{"formula": "Gd(CO3)F", "sg": "P-62m", "xc": "r2SCAN shifted to the HSE06 gap", "no(589 nm)": 1.68, "refractive index along the c axis at 589 nm": 1.76}
{"formula": "O₅PuRb₄", "sg": "I4, tetragonal", "xc": "r2SCAN shifted to the HSE06 gap", "no(589 nm)": 1.86, "refractive index along the c axis at 589 nm": 1.77}
{"formula": "MoSeS", "sg": "P-6m2", "xc": "r2SCAN+rVV10 shifted to the HSE06 gap", "no(589 nm)": 5.15, "refractive index along the c axis at 589 nm": 3.39}
{"formula": "GeN₄SrY₂", "sg": "Cmcm, orthorhombic", "xc": "r2SCAN shifted to the HSE06 gap", "na(589 nm)": 2.61, "index of refraction along b at a wavelength of 589 nm": 2.59, "refractive index along the c axis at 589 nm": 2.50}
{"formula": "C₁₂H₂₂Se₂Si₂", "sg": "P1̄, triclinic", "xc": "r2SCAN+rVV10 shifted to the HSE06 gap", "refractive index n at 33° from [010] (λ = 589 nm)": 1.69, "refractive index at 589 nm in a direction 37° from the a axis": 1.74, "principal index of refraction at λ = 589 nm with vibration direction 23° from c": 1.86}
{"formula": "Cr₄O₁₃Rb₂", "sg": "P2₁/c, monoclinic", "xc": "r2SCAN shifted to the HSE06 gap", "index of refraction along b at a wavelength of 589 nm": 2.01, "refractive index at 589 nm in a direction 17° from the a axis": 2.01, "principal index of refraction at λ = 589 nm with vibration direction 19° from c": 2.07}
{"formula": "Bi₂MnO₆Sc", "sg": "C2/c, monoclinic", "xc": "r2SCAN+U shifted to the HSE06 gap", "index of refraction along b at a wavelength of 589 nm": 2.29, "refractive index at 589 nm in a direction 10° from the a axis": 2.37, "principal index of refraction at λ = 589 nm with vibration direction 28° from c": 2.42}
{"formula": "Cu₂Se₂SiTe₂Zn", "sg": "Fmm2, orthorhombic", "xc": "r2SCAN shifted to the HSE06 gap", "na(589 nm)": 2.91, "index of refraction along b at a wavelength of 589 nm": 3.33, "refractive index along the c axis at 589 nm": 3.50}